- Cl-terminated Ge(001)-(2×1), neutral Te atom on Ge's site, slab model with a 1.28 nm² lateral cell: rev-vdW-DF2//r2SCAN+rVV10 (remark: r2SCAN+rVV10 missed its lab check; includes a rearrangement of the surface) layer-9-to-layer-3 segregation energy, beneath-dimer-row position, negative values favour segregation -0.95 eV
- clean Si(001)-(2×1) with a top layer of Sb, neutral Pb atom on Si's site, slab model with a 2.36 nm² lateral cell: RPBE//r2SCAN+rVV10 (remark: r2SCAN+rVV10 missed its lab check; includes a rearrangement of the surface) layer-9-to-layer-3 segregation energy, beneath-dimer-row position, negative values favour segregation 0.14 eV